According to r2SCAN, Ba2YNbO6 (space group I4/m) has an ω_max of 795 1/cm, an average phonon frequency ⟨ω⟩ of 279 1/cm, a Debye temp. (from avg. phonon frequency) of 536 K, a max. phononic bandgap width of 147 1/cm, an E_ZPE of 51.9 meV/atom and a specific heat at constant volume at 298 K of 0.377 J/g·K.
According to r2SCAN, half-Heusler ScPtSb has an ω_max of 267 1/cm, a frequency of the uppermost LO branch as q → 0 of 236 1/cm, an average phonon frequency ⟨ω⟩ of 159 1/cm, a Debye temp. (from avg. phonon frequency) of 305 K, a max. phononic bandgap width of 54 1/cm and an E_ZPE of 29.6 meV/atom.
According to r2SCAN, orthorhombic Gd3InO6 (space group Cmc21, orthorhombic) has an ω_max of 629 1/cm, a frequency of the uppermost LO branch as q → 0 of 629 1/cm, an average phonon frequency ⟨ω⟩ of 294 1/cm, a Debye temp. (from avg. phonon frequency) of 565 K, a max. phononic bandgap width of 14 1/cm and an E_ZPE of 54.7 meV/atom.
At the r2SCAN level, Mg6PdO8 (space group Fm-3m) shows an ω_max of 690 1/cm, a frequency of the uppermost LO branch as q → 0 of 690 1/cm, an average phonon frequency ⟨ω⟩ of 399 1/cm, a Debye temp. (from avg. phonon frequency) of 765 K, a max. phononic bandgap width of 0 1/cm and an E_ZPE of 74.2 meV/atom.
At the r2SCAN level, rhombohedral KTlO2 (space group R-3m, rhombohedral) shows an ω_max of 449 1/cm, a frequency of the uppermost LO branch as q → 0 of 447 1/cm, an average phonon frequency ⟨ω⟩ of 227 1/cm, a Debye temp. (from avg. phonon frequency) of 436 K, a max. phononic bandgap width of 0 1/cm and an E_ZPE of 42.3 meV/atom.
At the r2SCAN level, monoclinic BaAg2SiSeS3 (space group Cm, monoclinic) shows an ω_max of 538 1/cm, a frequency of the uppermost LO branch as q → 0 of 538 1/cm, an average phonon frequency ⟨ω⟩ of 180 1/cm, a Debye temp. (from avg. phonon frequency) of 344 K, a max. phononic bandgap width of 99 1/cm and an E_ZPE of 33.4 meV/atom.
According to r2SCAN+U, inverse spinel CuFe2O4 (space group Imma) has an ω_max of 701 1/cm, an average phonon frequency ⟨ω⟩ of 348 1/cm, a Debye temp. (from avg. phonon frequency) of 668 K, a max. phononic bandgap width of 0 1/cm, an E_ZPE of 64.8 meV/atom and a specific heat at constant volume at 298 K of 0.567 J/g·K.
According to r2SCAN, monoclinic NaInW2O8 (sodium indium double tungstate) (space group P2/c, monoclinic) has an ω_max of 992 1/cm, an average phonon frequency ⟨ω⟩ of 378 1/cm, a Debye temp. (from avg. phonon frequency) of 725 K, a max. phononic bandgap width of 112 1/cm, an E_ZPE of 70.3 meV/atom and a specific heat at constant volume at 298 K of 0.352 J/g·K.
At the r2SCAN level, monoclinic MgZn7O8 (space group Cm, monoclinic) shows an ω_max of 606 1/cm, a frequency of the uppermost LO branch as q → 0 of 604 1/cm, an average phonon frequency ⟨ω⟩ of 329 1/cm, a Debye temp. (from avg. phonon frequency) of 631 K, a max. phononic bandgap width of 51 1/cm and an E_ZPE of 61.2 meV/atom.
According to r2SCAN, orthorhombic YMnS3 (space group Pnma, orthorhombic) (remark: may be too low, without LO-TO splitting) has an ω_max of 333 1/cm.
At the r2SCAN level, C38-type manganese aluminum germanide shows an ω_max of 376 1/cm, an average phonon frequency ⟨ω⟩ of 216 1/cm, a Debye temp. (from avg. phonon frequency) of 415 K, a max. phononic bandgap width of 28 1/cm, an E_ZPE of 40.2 meV/atom and a specific heat at constant volume at 298 K of 0.439 J/g·K.
According to r2SCAN+rVV10, Ag2Al2Te3Se (space group C2) has an ω_max of 356 1/cm, a frequency of the uppermost LO branch as q → 0 of 354 1/cm, an average phonon frequency ⟨ω⟩ of 151 1/cm, a Debye temp. (from avg. phonon frequency) of 289 K, a max. phononic bandgap width of 121 1/cm and an E_ZPE of 28.0 meV/atom.
According to r2SCAN+rVV10, trigonal PtS2O6F2 (space group P-3, trigonal) has an ω_max of 1299 1/cm, a frequency of the uppermost LO branch as q → 0 of 1299 1/cm, an average phonon frequency ⟨ω⟩ of 473 1/cm, a Debye temp. (from avg. phonon frequency) of 907 K, a max. phononic bandgap width of 199 1/cm and an E_ZPE of 87.9 meV/atom.
According to r2SCAN+rVV10, orthorhombic NH4F·NH3 (space group Pca21, orthorhombic) has an ω_max of 3514 1/cm, a frequency of the uppermost LO branch as q → 0 of 3514 1/cm, an average phonon frequency ⟨ω⟩ of 1329 1/cm, a Debye temp. (from avg. phonon frequency) of 2550 K, a max. phononic bandgap width of 837 1/cm and an E_ZPE of 247.2 meV/atom.
At the r2SCAN+U level, pyroxene CaNiGe2O6 shows an ω_max of 888 1/cm, a frequency of the uppermost LO branch as q → 0 of 868 1/cm, an average phonon frequency ⟨ω⟩ of 384 1/cm, a Debye temp. (from avg. phonon frequency) of 737 K, a max. phononic bandgap width of 161 1/cm and an E_ZPE of 71.4 meV/atom.
At the r2SCAN level, Ba2TaN3 (space group C2/c) shows an ω_max of 950 1/cm, a frequency of the uppermost LO branch as q → 0 of 950 1/cm, an average phonon frequency ⟨ω⟩ of 278 1/cm, a Debye temp. (from avg. phonon frequency) of 534 K, a max. phononic bandgap width of 192 1/cm and an E_ZPE of 51.8 meV/atom.
At the r2SCAN level, Ba3Si2B6O16 (space group P-1) shows an ω_max of 1457 1/cm, a frequency of the uppermost LO branch as q → 0 of 1448 1/cm, an average phonon frequency ⟨ω⟩ of 567 1/cm, a Debye temp. (from avg. phonon frequency) of 1088 K, a max. phononic bandgap width of 103 1/cm and an E_ZPE of 105.4 meV/atom.
According to r2SCAN, rhombohedral Mg2Cr3TiS8 (space group R-3m, rhombohedral) has an ω_max of 407 1/cm, a frequency of the uppermost LO branch as q → 0 of 404 1/cm, an average phonon frequency ⟨ω⟩ of 248 1/cm, a Debye temp. (from avg. phonon frequency) of 476 K, a max. phononic bandgap width of 19 1/cm and an E_ZPE of 46.2 meV/atom.
At the r2SCAN level, tetragonal Na5Y4Si4O16F (space group I-4, tetragonal) shows an ω_max of 1040 1/cm, a frequency of the uppermost LO branch as q → 0 of 1037 1/cm, an average phonon frequency ⟨ω⟩ of 392 1/cm, a Debye temp. (from avg. phonon frequency) of 753 K, a max. phononic bandgap width of 282 1/cm and an E_ZPE of 73.0 meV/atom.
At the r2SCAN level, trigonal ZnPtTeO6 (space group P-31c, trigonal) shows an ω_max of 692 1/cm, an average phonon frequency ⟨ω⟩ of 393 1/cm, a Debye temp. (from avg. phonon frequency) of 755 K, a max. phononic bandgap width of 113 1/cm, an E_ZPE of 73.1 meV/atom and a specific heat at constant volume at 298 K of 0.337 J/g·K.
At the r2SCAN+rVV10 level, triclinic AgSO4·H2O (space group P-1, triclinic) shows an ω_max of 3392 1/cm, a frequency of the uppermost LO branch as q → 0 of 3392 1/cm, an average phonon frequency ⟨ω⟩ of 728 1/cm, a Debye temp. (from avg. phonon frequency) of 1398 K, a max. phononic bandgap width of 1627 1/cm and an E_ZPE of 135.5 meV/atom.
At the r2SCAN level, antifluorite diiridium phosphide shows an ω_max of 441 1/cm, an average phonon frequency ⟨ω⟩ of 205 1/cm, a Debye temp. (from avg. phonon frequency) of 393 K, a max. phononic bandgap width of 112 1/cm, an E_ZPE of 38.1 meV/atom and a specific heat at constant volume at 298 K of 0.163 J/g·K.
At the r2SCAN level, cubic La5Ru3Al2 (space group I213, cubic) shows an ω_max of 275 1/cm, an average phonon frequency ⟨ω⟩ of 122 1/cm, a Debye temp. (from avg. phonon frequency) of 234 K, a max. phononic bandgap width of 89 1/cm, an E_ZPE of 22.7 meV/atom and a specific heat at constant volume at 298 K of 0.228 J/g·K.
At the r2SCAN+rVV10 level, Bi-2234 (Sr2Ca3Bi2Cu4O12) (remark: has imaginary modes; may be too low, without LO-TO splitting) shows an ω_max of 680 1/cm.
According to r2SCAN, BN (space group F-43m) has an ω_max of 1302 1/cm, a frequency of the uppermost LO branch as q → 0 of 1302 1/cm, an average phonon frequency ⟨ω⟩ of 857 1/cm, a Debye temp. (from avg. phonon frequency) of 1645 K, a max. phononic bandgap width of 0 1/cm and an E_ZPE of 159.4 meV/atom. Experiment gives it a zone-centre LO phonon of 1305 cm⁻¹ (cubic, zero-pressure intercept of linear pressure fit, Raman spectroscopy) and a Debye temperature of 1700 K (zincblende).
At the r2SCAN+rVV10 level, tetragonal MgGa2Se4 (magnesium gallium selenide) (space group I-4, tetragonal) shows an ω_max of 313 1/cm, a frequency of the uppermost LO branch as q → 0 of 313 1/cm, an average phonon frequency ⟨ω⟩ of 171 1/cm, a Debye temp. (from avg. phonon frequency) of 329 K, a max. phononic bandgap width of 16 1/cm and an E_ZPE of 31.9 meV/atom.
According to r2SCAN, rhombohedral Ba2CaB6O12 (space group R-3, rhombohedral) has an ω_max of 1542 1/cm, an average phonon frequency ⟨ω⟩ of 574 1/cm, a Debye temp. (from avg. phonon frequency) of 1101 K, a max. phononic bandgap width of 185 1/cm, an E_ZPE of 106.7 meV/atom and a specific heat at constant volume at 298 K of 0.550 J/g·K.
At the r2SCAN level, pyrochlore Ca2Ru2O7 (remark: may be too low, without LO-TO splitting) shows an ω_max of 777 1/cm.
At the r2SCAN level, orthorhombic Rb2LiAsO4 (space group Cmc21, orthorhombic) shows an ω_max of 875 1/cm, a frequency of the uppermost LO branch as q → 0 of 875 1/cm, an average phonon frequency ⟨ω⟩ of 322 1/cm, a Debye temp. (from avg. phonon frequency) of 618 K, a max. phononic bandgap width of 237 1/cm and an E_ZPE of 59.9 meV/atom.
At the r2SCAN level, tetragonal CuRh2O4 (space group I41/amd, tetragonal) (remark: may be too low, without LO-TO splitting) shows an ω_max of 583 1/cm.
At the r2SCAN level, cubic Fe12CoGe3 (space group Pm-3m, cubic) shows an ω_max of 303 1/cm, an average phonon frequency ⟨ω⟩ of 197 1/cm, a Debye temp. (from avg. phonon frequency) of 377 K, a max. phononic bandgap width of 0 1/cm, an E_ZPE of 36.6 meV/atom and a specific heat at constant volume at 298 K of 0.388 J/g·K.
At the r2SCAN+U level, triclinic BiMnVO5 (space group P-1, triclinic) shows an ω_max of 906 1/cm, a frequency of the uppermost LO branch as q → 0 of 906 1/cm, an average phonon frequency ⟨ω⟩ of 344 1/cm, a Debye temp. (from avg. phonon frequency) of 660 K, a max. phononic bandgap width of 145 1/cm and an E_ZPE of 64.0 meV/atom.